Calculated properties

Compound, Space group, System, Functional, Remark, Result
In2SeTe, Cm, "2D slab, 2 monolayers", r2SCAN+rVV10, -, E_vac − E_VBM 5.56 eV
Mo (molybdenum), -, "(001) thin film, thickness t ≈ 11 Å", r2SCAN, -, mean density of states in a window of roughly ±0.2 eV centred on EF 0.888 states/eV per atom
W3MoS4Se4, Cm, "Cl substituting for Se (site 4 of 4), 12.5% Cl", GFN1-xTB (tight binding), -, calculated energy gap between occupied and unoccupied states 0.000 eV
AlC2V, P63mc, -, PBEsol, doubtful, mean electronic dielectric constant ε∞ 18.41
In5PAs4, R3m, "(11-20) surface, 8.6 Å film", WC, -, E_vac − E_VBM 4.95 eV
C2Hf2NZr, P3m1, "neutral zirconium-on-hafnium antisite defect (Zr_Hf) (next to 3 C and 3 N), +2.4% biaxial strain in the (0001) plane, 24-atom supercell", PBEsol, -, mean density of states in a window of roughly ±0.4 eV centred on EF 0.182 states/eV per atom
MoN4Nb2Ti, P-6m2, "(11-20) face, 7.3 Å thick film", PBEsol, doubtful: it includes the strain energy of another functional's geometry, specific surface energy 2.88 J/m2
As2Ga3P, Imm2, "(100) face, 3.9 Å thick film", PBE, -, electron affinity χ 3.64 eV